Calculated properties

* electron-induced dipolar dissociation of gaseous SeO$_{2}$(OH) into O⁻ and SeO(OH)⁺: ωB97M-V//ωB97X-D3(BJ) (remark: not checked against measurements) 0 K thermochemical limit for the reaction 10.01 eV
* gas-phase dissociative electron attachment e⁻ + Ru(EtCp)Me → RuMe⁻ + EtCp: B2GP-PLYP-D3(BJ)//ωB97X-D3(BJ) (remark: not checked against measurements) 0 K thermochemical limit for the reaction 3.66 eV
* gas-phase dissociative ionization e⁻ + Mo(tBu)Cl5 → Mo(tBu)Cl4⁺ (as loosely held pieces) + Cl + 2 e⁻: B2GP-PLYP-D3(BJ)//ωB97X-D3(BJ) (remark: not checked against measurements; the neutral has a lower form) 0 K thermochemical limit for the reaction 8.84 eV
* ionizing electron–Ru(O$_{2}$CH) collision yielding neutral Ru, a rearranged O$_{2}$CH cation and 2 free electrons in the gas phase: ωB97M-V//ωB97X-D3(BJ) (remark: not checked against measurements; an atom's spin-orbit lowering may be too small) 0 K thermochemical limit for the reaction 11.47 eV
* the gas-phase dissociative electron attachment e⁻ + Hf(SiH3)Cl3 → Hf(SiH3)Cl2 + Cl⁻: B2GP-PLYP-D3(BJ)//ωB97X-D3(BJ) (remark: not checked against measurements) 0 K thermochemical limit for the reaction 1.96 eV
* gas-phase dissociative electron attachment e⁻ + SnH(OMe) → SnH⁻ + OCH3: r²SCAN-D4//ωB97X-D3(BJ) (remark: not checked against measurements) 0 K thermochemical limit for the reaction 1.81 eV
* gas-phase dissociative electron attachment e⁻ + ReO2(OMe) → ReO(OMe)⁻ + O: PBE0-D3(BJ)//ωB97X-D3(BJ) (remark: not checked against measurements) 0 K thermochemical limit for the reaction 5.26 eV
* the gas-phase dissociative electron attachment e⁻ + InF3(C2H4) → InF3⁻ + C2H4: PBE0-D3(BJ)//ωB97X-D3(BJ) (remark: not checked against measurements) 0 K thermochemical limit for the reaction -1.73 eV
* gas-phase ion-pair formation e⁻ + AlMe3(NHMe2) → AlMe3⁻ + HNMe2⁺ + e⁻: CCSD(T)//ωB97X-D3(BJ) (remark: not checked against measurements) 0 K thermochemical limit for the reaction 9.55 eV
* gas-phase dissociative ionization e⁻ + Nb(NtBu)Cl3 → Nb(NtBu)Cl2⁺ + Cl + 2 e⁻: ωB97M-V//ωB97X-D3(BJ) (remark: not checked against measurements) 0 K thermochemical limit for the reaction 12.17 eV
* the gas-phase ion-pair formation e⁻ + Mo(CO)2(PMe3) → Mo(CO)2⁻ + PMe3⁺ + e⁻: B2GP-PLYP-D3(BJ)//ωB97X-D3(BJ) (remark: not checked against measurements) 0 K thermochemical limit for the reaction 9.15 eV
* electron-impact ion-pair formation from gas-phase Ru(OH)$_{3}$ yielding Ru(OH)$_{2}$⁺ and OH⁻: r²SCAN-D4//ωB97X-D3(BJ) (remark: not checked against measurements; a ground state's spin is unsure) 0 K thermochemical limit for the reaction 10.01 eV